When Ho2SiO4Te (Pbcm, #57) is calculated with r2SCAN meta-GGA, the formation energy per atom is -3.18 eV atom⁻¹.